Simulation summary

Calculations on the InAlSb2 (11-20) surface (R3m, rhombohedral) (9.0 Å film) with HSE06@PBE yield an ionization potential of 5.0 eV. Calculations on Zr2Rh25 (I4/mmm, tetragonal) (middle pair) with r²SCAN yield a shortest distance between the two Zr atoms of 3.802 Å. Calculations on the (010) surface of Pb3ZnSTe3 (Amm2) (11.8 Å film) with HSE06 yield an electron affinity of 3.5 eV. With OFR2, we obtain for a 2D form of Ni2PTe2 (P63/mmc, hexagonal) (3 layers) a work function of 4.4 eV. Calculations on the Au2CuSn4 (110) surface (C2/m, monoclinic) (11.6 Å film) with HSE06 (remark: doubtful: it includes the strain energy of another functional's geometry) yield a surface energy of 0.7 J/m². Calculations on the cubic Cs2NaAlF6 (110) surface (Fm-3m, cubic) (9.1 Å film) with r²SCAN yield an electron affinity of 1.3 eV. With r²SCAN, we obtain for Ni substituting for Pd in Mg5Pd (P31m, trigonal) (1 in 12) a substitution energy of 1.6 eV. With PBEsol, we obtain for O substituting for F (site 1 of 2) in In2ZrF6 (C2/m, monoclinic) (1 in 18) a lattice constant a of 7.051 Å, a lattice constant b of 7.556 Å, a lattice constant c of 6.471 Å, a mean distance from the doped site to its nearest neighbour of 1.962 Å and a change in volume per atom of -4.319 %. Calculations on a neutral Au antisite on the Hf site in Hf4AuS8 (I-4m2, tetragonal) (26-atom cell, from the pure elements) with HSE06 (remark: doubtful: it includes the strain energy of another functional's geometry) yield a defect formation energy of 4.8 eV. With PBEsol, we obtain for SnGeN2 (Ima2, orthorhombic) a static permittivity of 28. Calculations on InGa2AlO6 (C2/c, monoclinic) with PBEsol yield an elastic Debye temperature of 536.5 K. Calculations on P substituting for O (site 1 of 4) in La2TaNbO8 (P2) (6.25% P) with DD-r²SCANH yield a calculated gap between filled and empty levels of 2.026 eV, a net spin moment of the cell of 1 μB and a largest spin moment on one atom of 0.357 μB. With PBEsol, we obtain for Nb substituting for Zr (site 1 of 2) in ZrNiSi (Imm2, orthorhombic) (1 in 8) a density of states within about 0.4 eV of the Fermi level of 0.565 states/eV per atom. Calculations on Cs substituting for Ba in scheelite-type BaWO4 (I41/a, tetragonal) (1 in 4) with HSE06 (remark: doubtful: it includes the strain energy of another functional's geometry) yield a substitution energy of 6.7 eV. Calculations on the YLuO3 (11-20) surface (R3c, rhombohedral) (5.7 Å film) with HSE06 yield a calculated band gap of 4.8 eV. Calculations on the (110) surface of TiMoN (I41md) (4.4 Å film) with r²SCAN+rVV10 yield a work function of 3.7 eV.